First-principles data

* PtS (P42/m), +0.75% biaxial strain in the (001) plane: r2SCAN calculated direct band gap 0.473 eV; vs experiment: unstrained PtS (P42/mmc): optical gap = 0.8 eV (298 K)
* In2GaNSb2 (P3m1, no. 156): PET-OMat-S (machine-learned potential) volume 27 Å³ per atom
* TaWMo4 (P-3m1, no. 164): PET-OMat-S (machine-learned potential) elastic tensor component C44 120.3 GPa, Voigt-Reuss-Hill Poisson ratio ν_VRH 0.313, longitudinal wave velocity of the polycrystalline aggregate 5.528 km/s, vt (polycrystal) 2.882 km/s, ΘD (elastic) 379.4 K
* β-tellurium trioxide, -1.6% uniaxial strain along [0001]: PET-OMat-S (machine-learned potential) energy relative to the unstrained structure 1.842 meV per atom, uniaxial stress σ (positive in tension) -2.977 GPa
* VMo (Fd-3m): PBEsol+SOC density of states within about 0.2 eV of the Fermi energy 0.792 states/eV per atom, ⟨vF⟩ 5.584 10⁵ m/s
* MgYZn2In (I-4m2, no. 119): r²SCAN+SOC E_form -0.4 eV atom⁻¹
* ordered Mg0.5Cd0.5Te (P-4m2, no. 115): TPSS (remark: doubtful: it includes the strain energy of another functional's geometry) enthalpy of mixing ΔH_mix from the F-43m end members CdTe and MgTe 2.234 meV per atom
* Fe3Sn2Pb (Amm2, no. 38): PBEsol+DMFT largest screened d-shell local moment in the paramagnetic phase 1.759 μ_B, maximum equal-time d-shell moment 2.298 μ_B, mass enhancement factor 4.505
* Au2ZnSiS4 (I-4, no. 82): evGW0@r²SCAN calculated direct band gap 1.682 eV
* PtAu5 (Cmmm, no. 65): HISS volume 17 Å³ per atom
* Zn4HgSeTe4 (I-4, no. 82): Stillinger-Weber (force field) bulk modulus B0 62 GPa
* Ti4HfC4 (I4/m): OFR2 density of states within about 0.2 eV of the Fermi energy 0.278 states/eV per atom